Simulation summary

When Sn₂Sr [Fd3̄m, cubic] is calculated with HSE, the computed electronic band gap Eg with SOC included is 0.00 eV.

We ran r²SCAN on Sn₃V₄Nb₂C₃ [C2/c, monoclinic] and found that its computed electronic band gap Eg with SOC included is 0.00 eV.

When Zn₅Cu₂Ir₂ [P1̄, triclinic] is calculated with r²SCAN, the computed electronic band gap Eg with SOC included is 0.00 eV.

We ran HSE on SnMgCa [Pnma, orthorhombic] and found that its computed electronic band gap Eg with SOC included is 0.00 eV.

We ran r²SCAN on Ir₆MnCr₅ [Immm, orthorhombic] and found that its computed electronic band gap Eg with SOC included is 0.00 eV.

When CuTlFr₂Br₆ [Fm3̄m, cubic] is calculated with r2SCAN+rVV10, the computed electronic band gap Eg with SOC included is 0.00 eV.

We ran r2SCAN+rVV10 on ZrCuBa₂Te₅ [Cmc2₁, orthorhombic] and found that its computed electronic band gap Eg with SOC included is 0.00 eV.

We ran r²SCAN on Au₃AgMg₄Sr₂ [P4̄m2, tetragonal] and found that its computed electronic band gap Eg with SOC included is 0.00 eV.

We ran r²SCAN on Bi₃AuPd₁₂ [P4/mmm, tetragonal] and found that its computed electronic band gap Eg with SOC included is 0.00 eV.

We ran r²SCAN on Sn₂Au₂CeBa [P3̄m1, trigonal] and found that its computed electronic band gap Eg with SOC included is 0.00 eV.

We ran r²SCAN on SrBa₄Sb₃O₁₂ [Im3̄m, cubic] and found that its computed electronic band gap Eg with SOC included is 0.00 eV.

We ran HSE on Ba3Au4Sb2 [C2/m] and found that its computed electronic band gap Eg with SOC included is 0.00 eV.

When SnAu₂Sr [P6₃/mmc, hexagonal] is calculated with r²SCAN, the computed electronic band gap Eg with SOC included is 0.00 eV.

We ran r²SCAN on GaIr₅Fe₄ [P4/mmm, tetragonal] and found that its computed electronic band gap Eg with SOC included is 0.00 eV.

We ran r²SCAN on LaIr2SnGe [P4/nmm] and found that its computed electronic band gap Eg with SOC included is 0.00 eV.

We ran r²SCAN on AuPt₂ [I4/mmm, tetragonal] and found that its computed electronic band gap Eg with SOC included is 0.00 eV.

We ran HSE on AuTlSb [Pna21] and found that its computed electronic band gap Eg with SOC included is 0.00 eV.

We ran r²SCAN on ZnAu₂La₂ [P4/mbm, tetragonal] and found that its computed electronic band gap Eg with SOC included is 0.00 eV.

We ran HSE on Zr₄PbS₈ [R3̄m, rhombohedral] and found that its computed electronic band gap Eg with SOC included is 0.00 eV.

When BaTeSe₂ [Pm, monoclinic] is calculated with HSE, the computed electronic band gap Eg with SOC included is 0.00 eV.

When Zr2Pt9Al [P4/mmm] is calculated with r²SCAN, the computed electronic band gap Eg with SOC included is 0.00 eV.

We ran HSE on AuSb₂As [Cm, monoclinic] and found that its computed electronic band gap Eg with SOC included is 0.00 eV.

When Mg2HfNi9 [R-3m] is calculated with r²SCAN, the computed electronic band gap Eg with SOC included is 0.00 eV.

When Y2Au3Al5 [Cmc21] is calculated with r²SCAN, the computed electronic band gap Eg with SOC included is 0.00 eV.

We ran HSE on BiRh2O5 [Cmcm] and found that its computed electronic band gap Eg with SOC included is 0.00 eV.

We ran r²SCAN on Zn₂CuPt [I4/mmm, tetragonal] and found that its computed electronic band gap Eg with SOC included is 0.00 eV.

We ran HSE on GaMgSb [Pnma, orthorhombic] and found that its computed electronic band gap Eg with SOC included is 0.00 eV.

We ran r²SCAN on Am₂PbO₂ [I4/mmm, tetragonal] and found that its computed electronic band gap Eg with SOC included is 0.00 eV.

We ran r²SCAN on ordered BaAu₂Ga₁.₅Al₀.₅ [P4̄m2, tetragonal] and found that its computed electronic band gap Eg with SOC included is 0.00 eV.

When Ca4Ga2Sn5 [P2/m] is calculated with r²SCAN, the computed electronic band gap Eg with SOC included is 0.00 eV.

We ran r²SCAN on Ru₅VTa₄ [P4/mmm, tetragonal] and found that its computed electronic band gap Eg with SOC included is 0.00 eV.

When AuSc₂Se [R3̄m, rhombohedral] is calculated with r²SCAN, the computed electronic band gap Eg with SOC included is 0.00 eV.